| Compound | Space group | Case | Method | Remark | Result |
|---|---|---|---|---|---|
| RbSc2F7 | Cmmm | - | DFT (r2SCAN) | - | V/N 14.3 A^3/atom |
| Sr₅Sb₂OTe | P4/mmm, tetragonal | on the lattice of Ba5Sb2OTe | SevenNet-0 (machine-learned potential) | without LO-TO splitting | highest Γ-point phonon frequency 193 1/cm |
| NiRh2Zn3 | P4/mmm | - | optB88-vdW | - | ΔHf -0.34 eV atom⁻¹ |
| Hf3NbC2Si2 | P3m1 | - | PET-OMat-S (machine-learned potential) | - | V/N 15.2 A^3/atom |